Task: estimate the PBEsol result for HfWO4 (Cmmm) (remark: doubtful).
Answer: density of states within about 0.4 eV of the Fermi level 0.598 states/eV per atom

Q: What does PBEsol give for a neutral vacant Ge site (next to 3 Ge and 1 Sn) in ordered Sn0.25Ge0.75 (P63mc) (simulation box of 32 atoms)?
A: The density of states within about 0.4 eV of the Fermi level is 0.240 states/eV per atom.

Task: estimate the vdW-DF result for Mo substituting for Fe in LiFeP (P4/nmm) (1 in 8).
Answer: density of states within about 0.4 eV of the Fermi level 0.549 states/eV per atom, spin polarisation near the Fermi level -16.07 %, net spin moment of the cell 2.457 μB and largest spin moment on one atom 0.603 μB

Task: estimate the r2SCAN result for a neutral vacant Si site in TiSi (Cmmm) (simulation box of 32 atoms).
Answer: density of states within about 0.4 eV of the Fermi level 0.603 states/eV per atom

Q: What does PBEsol give for a substitutional As impurity at the Se site (next to 3 Hf) in a sheet of Hf3VSe8 (12.5% As-doped) (remark: doubtful)?
A: The density of states within about 0.4 eV of the Fermi level is 0.462 states/eV per atom, the net spin moment of the cell is 0.874 μB and the largest spin moment on one atom is 0.964 μB.

Q: What does PBEsol give for a substitutional Cu impurity at the Mg site in MgHf2N3I (P4/mmm) (1-in-4 replacement) (remark: doubtful)?
A: The density of states within about 0.4 eV of the Fermi level is 0.192 states/eV per atom.

Task: estimate the vdW-DF-cx result for a substitutional Sn impurity at the Si site in MnP-type PtSi (12.5% Sn-doped).
Answer: density of states within about 0.4 eV of the Fermi level 0.254 states/eV per atom

Task: estimate the PBEsol result for Ga substituting for Pb in La4Pb3 (I-43d) (1 in 12).
Answer: density of states within about 0.4 eV of the Fermi level 0.777 states/eV per atom

Q: What does r2SCAN give for a substitutional N impurity at the C site in Hf2CSn MAX phase (25% N-doped)?
A: The density of states within about 0.4 eV of the Fermi level is 0.342 states/eV per atom.

Task: estimate the PBE result for ordered PdSi0.25Ge0.75 (Pm).
Answer: density of states within about 0.4 eV of the Fermi level 0.267 states/eV per atom

Q: What does MS2 give for TaWS4 (Cm)?
A: The density of states within about 0.4 eV of the Fermi level is 0.313 states/eV per atom.

Q: What does PBE give for a substitutional Zn impurity at the Li site in Li2AuP (P63/mmc) (1-in-16 replacement)?
A: The density of states within about 0.4 eV of the Fermi level is 0.133 states/eV per atom.

Q: What does PBE give for a neutral vacant Cu site in infinite-layer CaCuO2 (simulation box of 32 atoms)?
A: The density of states within about 0.4 eV of the Fermi level is 0.202 states/eV per atom.

Task: estimate the r²SCAN+SOC result for HfWCN (P3m1).
Answer: density of states within about 0.4 eV of the Fermi level 0.377 states/eV per atom

Q: What does r2SCAN give for Mg6AgIn (P4/mmm)?
A: The density of states within about 0.4 eV of the Fermi level is 0.362 states/eV per atom.

Q: What does r²SCAN+rVV10 give for a neutral vacant Si site in NiSi (Pmmn) (simulation box of 32 atoms)?
A: The density of states within about 0.4 eV of the Fermi level is 0.209 states/eV per atom.